DFT results

1. Sc<sub>3</sub>Cu<sub>5</sub> (P4/mmm): PBEsol ΔE<sub>f</sub> -0.2 eV/atom
2. Mg2Pt3O8 (R-3m): r²SCAN ΔE<sub>f</sub> -1.2 eV/atom
3. CoPtN (P4/mmm): r²SCAN ΔE<sub>f</sub> 0.6 eV/atom
4. TiMoC<sub>2</sub> (P6<sub>3</sub>/mmc): r²SCAN ΔE<sub>f</sub> -0.6 eV/atom
5. Ra<sub>3</sub>Pd<sub>2</sub> (P6<sub>3</sub>/mmc): r²SCAN ΔE<sub>f</sub> -0.4 eV/atom
6. inverse spinel nickel manganite (P4<sub>1</sub>22): r²SCAN+U ΔE<sub>f</sub> -1.8 eV/atom
7. Cu<sub>3</sub>Al<sub>5</sub>As<sub>2</sub>Se<sub>6</sub> (I2<sub>1</sub>3): r²SCAN+rVV10 ΔE<sub>f</sub> -0.7 eV/atom
8. Li<sub>2</sub>GeSe<sub>3</sub> (Cc): r²SCAN+rVV10 ΔE<sub>f</sub> -0.9 eV/atom
9. SrIr4In2Ge4 (I-42m): HSE06 ΔE<sub>f</sub> -0.6 eV/atom
10. WPF<sub>5</sub> (P-1): r²SCAN ΔE<sub>f</sub> -2.3 eV/atom
11. Li<sub>2</sub>NiZnSb<sub>2</sub> (I-42d): r²SCAN ΔE<sub>f</sub> -0.4 eV/atom
12. Hf<sub>16</sub>NiAg<sub>8</sub>Te<sub>7</sub> (P4mm): r²SCAN ΔE<sub>f</sub> -0.4 eV/atom